Within DFT-HSE06, a neutral iridium vacancy (VIr) in ZnIrY (Cmcm) (simulation box of 36 atoms) is found to have a density of states within about 0.4 eV of the Fermi energy of 0.405 states/eV per atom.

Within DFT-r2SCAN, a substitutional niobium impurity at the tungsten site (Nb_W) in WV₄Ti (F-43m) (1/4 substitution) is found to have a density of states within about 0.4 eV of the Fermi energy of 1.432 states/eV per atom.

FeN₂ (Pnnm) was studied in DFT-PBEsol, where its density of states within about 0.4 eV of the Fermi energy equals 0.894 states/eV per atom.

A substitutional silver impurity at the indium site (AgIn) in NaCl-type InP (1/16 substitution) was studied in DFT-HSE06, where its density of states within about 0.4 eV of the Fermi energy equals 0.352 states/eV per atom.

TiMoFe (Imma) was studied in DFT-PBEsol, where its density of states within about 0.4 eV of the Fermi energy equals 1.154 states/eV per atom.

Ni₄Co₂Fe₃Mn (Pmm2) was studied in DFT-PBEsol (remark: doubtful), where its density of states within about 0.4 eV of the Fermi energy equals 1.097 states/eV per atom, its DOS spin polarization near E_F equals -32.48 %, its Voigt–Reuss–Hill shear modulus equals 114.4 GPa, its VRH Young's modulus equals 290.0 GPa, its highest spin magnetic moment among all atomic sites equals 2.615 μ_B and its mixing energy relative to MnFe₅Ni₄ and MnCo₅Ni₄ in the Pmmm structure equals -0.976 meV atom⁻¹.

A neutral ruthenium vacancy (VRu) (12-fold site) in Ru₇Zr₄Ge₆ (Im-3m) (simulation box of 34 atoms) was studied in vdW-DF3-opt1, where its density of states within about 0.4 eV of the Fermi energy equals 0.594 states/eV per atom.

A neutral Ta-on-Mo antisite (next to 1 Mo and 7 Ta) in Ta4Mo3 (R-3m) (28-atom cell) was studied in DFT-PBEsol, where its density of states within about 0.4 eV of the Fermi energy equals 0.821 states/eV per atom.

Within HISS, D88 Ti₅Si₃ is found to have a density of states within about 0.4 eV of the Fermi energy of 0.384 states/eV per atom.

Within DFT-r2SCAN, Ag₃SF₂ (C2/m) is found to have a density of states within about 0.4 eV of the Fermi energy of 0.251 states/eV per atom.

A neutral gold-on-indium antisite (AuIn) (next to 4 Au, 3 In and 3 Sn) in Sn₃In₃Au₃Pd (P3m1) (simulation box of 30 atoms) was studied in DFT-PBEsol, where its density of states within about 0.4 eV of the Fermi energy equals 0.339 states/eV per atom.

Within DFT (LDA), a neutral C vacancy (site 2 of 2) in Ta5Nb3C2N2 (P3m1) (48-atom cell) is found to have a density of states within about 0.4 eV of the Fermi energy of 0.442 states/eV per atom.

Within vdW-DF3-opt2, Bi₄InSe₇ (P-3m1) is found to have a density of states within about 0.4 eV of the Fermi energy of 0.238 states/eV per atom.

Rh14CuAl (P4/mmm) was studied in DFT-HSE06, where its density of states within about 0.4 eV of the Fermi energy equals 0.819 states/eV per atom.

Within optB86b-vdW, Mn3Fe8Si5 (Pm-3m) is found to have a density of states within about 0.4 eV of the Fermi energy of 0.678 states/eV per atom, a DOS spin polarization near E_F of 78.07 % and a highest spin magnetic moment among all atomic sites of 2.518 μ_B.

A neutral vanadium vacancy (Vac_V) in Cr₃V (P4/mmm) (simulation box of 32 atoms) was studied in DFT-PBEsol, where its density of states within about 0.4 eV of the Fermi energy equals 0.793 states/eV per atom.

A neutral yttrium vacancy (VY) (next to 3 S and 3 Te) in Y₃Te₂S₂ (P-1) (simulation box of 35 atoms) was studied in DFT-HSE06, where its density of states within about 0.4 eV of the Fermi energy equals 0.149 states/eV per atom.

Within DFT-r2SCAN, a substitutional gallium impurity at the aluminum site (GaAl) (next to 2 Co and 6 Fe) in Al₂CoFe (Pmma) (1/16 substitution) (remark: doubtful: the cells may be in different spin or electronic states, so their differences needn't come from the stated change) is found to have a density of states within about 0.4 eV of the Fermi energy of 0.472 states/eV per atom, a DOS spin polarization near E_F of -25.71 %, a net spin magnetization integrated over the cell of 6.788 μ_B and a highest spin magnetic moment among all atomic sites of 1.890 μ_B.

Within DFT-r2SCAN, a neutral zinc vacancy (VZn) in Ga₃ZnY₄ (Pmm2) (simulation box of 32 atoms) is found to have a density of states within about 0.4 eV of the Fermi energy of 0.858 states/eV per atom.

A neutral carbon interstitial (Cᵢ) in ordered Hf₀.₂₅Zr₀.₇₅P (Pm-3m) (simulation box of 32 atoms) was studied in DFT-r2SCAN, where its density of states within about 0.4 eV of the Fermi energy equals 0.413 states/eV per atom.

Within DFT-r2SCAN, a neutral palladium vacancy (VPd) in BiPd₄BaP₂ (P4/mmm) (simulation box of 32 atoms) is found to have a density of states within about 0.4 eV of the Fermi energy of 0.526 states/eV per atom.

ordered Zr₀.₆Ti₀.₄O (C2/m) was studied in optB86b-vdW (remark: doubtful: the average over energy may be far from the value at the Fermi level itself, and can even change the other way), where its density of states within about 0.4 eV of the Fermi energy equals 0.451 states/eV per atom.

A neutral aluminum vacancy (VAl) in Al₂ZnNi₂ (P-3m1) (simulation box of 30 atoms) was studied in SCAN, where its density of states within about 0.4 eV of the Fermi energy equals 0.452 states/eV per atom.

La2Co2Si (R-3m) was studied in DFT-PBEsol, where its density of states within about 0.4 eV of the Fermi energy equals 1.048 states/eV per atom.